crystal & space group & theory & calculated band-gap energy [eV] \\
\hline
Mg5OsTe36O78 & P3 & HSE & 1.38 \\